Computed values

CdRb2F2I2 [I4/mmm] was studied in DFT-HSE06, where its calculated minimum direct band gap equals 3.795 eV, its hole effective mass (harmonic mean over directions) equals 1.604 m₀, its Voigt–Reuss–Hill shear modulus equals 7.30 GPa, its aggregate Young's modulus Y (VRH) equals 18.27 GPa, its elastic constant C11 equals 35.03 GPa and its elastic constant C12 equals 23.80 GPa.

CsNa2Sb [Fm-3m] was studied in PBE0-1/3, where its calculated minimum direct band gap equals 2.390 eV.

InScS2 [R3m] was studied in r²SCAN+rVV10, where its calculated minimum direct band gap equals 1.695 eV.

cubic zinc monosulfide (under uniaxial strain of +2% in the [110] direction) was studied in DFT-r2SCAN, where its calculated minimum direct band gap equals 2.626 eV. In the lab, unstrained ZnS (zincblende, F-43m) shows a band gap of 3.7 eV (300 K).

Within DFT-HSE06, HfZn2O4 [C2/m] ((010) in-plane biaxial strain of +1%, no out-of-plane cell relaxation) is found to have a calculated minimum direct band gap of 4.469 eV, an E_strain of 2.685 meV per atom and an avg. in-plane stress (+ = tension) of 3.298 GPa.

Within evGW@r²SCAN, AgNaF6 [R-3] is found to have a calculated minimum direct band gap of 6.797 eV.

scheelite zirconium orthogermanate was studied in DD-RSH-CAM, where its calculated minimum direct band gap equals 7.413 eV.

InNaMg2Se4 [Cm] was studied in DFT-HSE06, where its calculated minimum direct band gap equals 1.951 eV.

Within DD-r²SCANH, RhAgCaH6 [F-43m] (under uniaxial strain of -1.5% in the [001] direction) is found to have a calculated minimum direct band gap of 5.165 eV.

TlKRb2Br4 [P2/m] (in the unit cell of Rb2KTlI4) was studied in DFT-r2SCAN, where its calculated minimum direct band gap equals 4.199 eV.

Within DD-r²SCANH, LiNaRb2Se2 [P-4m2] (in the unit cell of Rb2NaLiS2) is found to have a calculated minimum direct band gap of 4.773 eV.

Within DFT-HSE06, AuCs4I2Cl [P2/m] is found to have a calculated minimum direct band gap of 4.103 eV.

lithium hexahydridoplatinate(IV) (Li2PtH6) [Fm-3m] (biaxially strained by +2.4% in the (001) plane) was studied in DFT-PBEsol, where its calculated minimum direct band gap equals 4.220 eV.

ZnPb3Se3Te [R3m] was studied in DFT-HSE06, where its calculated minimum direct band gap equals 1.051 eV.

Within DFT-PBEsol, ZnCd5SeS3Te2 [Cm] (biaxially strained by -3% in the (010) plane) is found to have a calculated minimum direct band gap of 0.642 eV.

Cd5S3Se2 [I-4m2] (under uniaxial strain of +1% in the [001] direction) was studied in DFT-r2SCAN, where its calculated minimum direct band gap equals 1.234 eV.

CsPbBr3 [I4/mcm] (+1.6% biaxial strain in the (110) plane) was studied in revM06, where its calculated minimum direct band gap equals 4.152 eV.

KCsS [R-3m] (in the unit cell of CsRbS) was studied in DFT-HSE06, where its calculated minimum direct band gap equals 3.065 eV.

CaK2IBr3 [Cm] was studied in PBEsol+D3(BJ), where its calculated minimum direct band gap equals 3.457 eV.

Within DFT (LDA), Ge5S4Te [R-3m] (remark: doubtful: the gap is so narrow that the bands may be crossed or inverted) is found to have a calculated minimum direct band gap of 0.024 eV.

Within DFT-HSE06, Al2ScYN4 [R3m] (biaxially strained by -1.6% in the (10-10) plane) is found to have a calculated minimum direct band gap of 2.254 eV.

TiZr3SSe7 [P3m1] (+1% biaxial strain in the (0001) plane) was studied in HSE06+D3, where its calculated minimum direct band gap equals 0.957 eV, its E_strain equals 2.189 meV per atom and its avg. in-plane stress (+ = tension) equals 1.374 GPa.

Within r²SCAN50, PbGe8Si3 [P3m1] (2 GPa) is found to have a calculated minimum direct band gap of 1.717 eV.

Within DFT-HSE06, ScBaF5 [P4/mmm] is found to have a calculated minimum direct band gap of 7.622 eV.